First-principles data

compound	system	method	remark	result
clean (110) surface of W	reaction Cu(acac)2 → Cu(acac)* + acac* (dissociative adsorption), surface supercell of 1.13 nm²	RPBE//r²SCAN+rVV10	r2SCAN+rVV10 missed its lab check on barriers; a higher saddle may lie on the way; a lower path may exist; crowded by its periodic images; the saddle covers only a later part of the step	activation barrier (from the adsorbed state) -0.06 eV; transition-state energy (relative to the separated reactants) -1.33 eV; overall barrier (largest rise from any state to a later one) 0.00 eV
bare InP(110) surface	reaction ZnEt2 → ZnEt* + Et* (dissociative adsorption), surface supercell of 1.47 nm²	r²SCAN+rVV10	this method missed its lab check on barriers	activation barrier (from the adsorbed state) 0.28 eV; transition-state energy (relative to the separated reactants) -0.91 eV; reverse barrier 0.54 eV; overall barrier (largest rise from any state to a later one) 0.28 eV
bare Ta(110)	reaction AlCl3 → AlCl2* + Cl* (dissociative adsorption), 1.23 nm² cell	r²SCAN+rVV10	this method missed its lab check on barriers; no saddle was found	activation barrier (from the start of the path) 0.00 eV
alpha-cristobalite SiO$_2$ (101) surface, single silanol coverage 4.9 /nm²	reaction O-Co(C5H5)* + HCOOH → O-Co(O2CH)* + CpH (co-reactant's ligand exchange; following O-H* + CoCp2 → O-Co(C5H5)* + CpH; the grafted Co is bonded to one O and one OH of the surface), surface supercell of 1.63 nm²	rev-vdW-DF2//r²SCAN+rVV10	r2SCAN+rVV10 missed its lab check on barriers; a lower path may exist; a spin crossing wasn't calculated; its electronic state is in doubt; the reference surface isn't in its lowest form	activation barrier (from the adsorbed state) 1.19 eV; transition-state energy (relative to the separated reactants) 0.16 eV; overall barrier (largest rise from any state to a later one, desorption included) 1.58 eV
clean GaAs(110)	reaction As(CH3)3(g) → As(CH3)2* + CH3* (dissociative adsorption; As(CH3)2 goes to the As atom and CH3 to the Ga atom) at two bonded surface atoms (bare Ga and bare As), 1.35 nm² cell	RPBE//r²SCAN+rVV10	r2SCAN+rVV10 missed its lab check on barriers; a higher saddle may lie on the way; a lower path may exist	activation barrier (from the adsorbed state) 2.35 eV; transition-state energy (relative to the separated reactants) 2.18 eV; reverse barrier 2.07 eV
glassy TiSi$_2$O$_6$	reaction Si-O + NH3 → Si-NH2 + H-O of one molecule with one Si-O bond, 3 typical bonds, averaged	r²SCAN+rVV10	barely checked against measurements; a learned potential made the glass; probably about 0.2 eV too low, to judge by coupled cluster on molecules; the search is unsure in glasses with a metal; at some sites the attacked bond doesn't fully break; includes the molecule's move from another atom, where it may react more easily	activation barrier (from the molecule's lowest state beside the bond) 2.42 eV
GaF$_3$(01$\bar{1}$2) + 1 GaF$_3$ unit	ligand transfer F* + Hacac → acac* + HF, which hands acac to the added Ga atom (originally bonded to 6 F), cell area 2.01 nm²	RPBE//r²SCAN+rVV10	r2SCAN+rVV10 missed its lab check on barriers; a bond has opened before the start, over an unknown barrier; a higher saddle may lie on the way; the barrier may be largely the molecule's release from another site	activation barrier (from the adsorbed state) 0.87 eV; transition-state energy (relative to the separated reactants) 0.15 eV; reverse barrier (from the adsorbed products) 0.30 eV
clean Si(001)-2×1, strained by +3.0% in its plane	reaction Bi (second layer) + Si (top layer) → Bi (top layer) + Si (second layer) (direct exchange between the top two layers; the two bonded atoms swap places directly, with no adatom or vacancy to help), 2.51 nm² cell	HSE06-D3(BJ)//r²SCAN+rVV10	not checked against measurements; a bare dimer is flat rather than buckled in some state; its electronic state is in doubt; on this stretched face a flat dimer may be lower	activation barrier (from an intermediate) 0.76 eV; reverse barrier 1.85 eV